DFT results

Within optB88-vdW, RuAsP in Pmn21 (+3% biaxial strain in the (001) plane) is found to have a theoretical VBM–CBM gap of 0.35 eV. Measurements on unstrained RuAsP (phase not stated) find a band gap of 0.8 eV.
Mg4STe3 in R3m was studied in DFT-r2SCAN, where its formation energy equals -1.16 eV/atom.
Sr2STe in P4/mmm was studied in DFT-PBEsol (remark: without LO-TO splitting), where its highest phonon wavenumber at q = 0 (without LO–TO splitting) equals 171 cm-1.
Mg3Te2S in Cc (+1.5% biaxial strain in the (001) plane) was studied in PET-MAD-S 1.6 (machine-learned potential), where its cell volume per atom equals 30.1 A^3/atom.
Within DFT-PBEsol, RbNaMg2P2 in P4mm is found to have a formation energy of -0.60 eV/atom.
Within r²SCAN+rVV10, NiMoO3 in R-3 (ε_biax = -2% in the (0001) plane) is found to have a total magnetic moment per atom of 0.21 Bohr magnetons per atom.
CrGa2 in P6/mmm was studied in DFT (LDA), where its formation energy equals 0.19 eV/atom.
AgTl3P2Se2 in P-4m2 was studied in DFT-r2SCAN, where its density ρ equals 6.860 g/cm^3, its mean nearest-neighbour distance equals 2.625 angstrom, its a-axis lattice constant equals 4.307 angstrom, its unit-cell parameter c equals 12.28 angstrom and its mean distance between the thallium site and the 4 closest atoms equals 2.648 angstrom.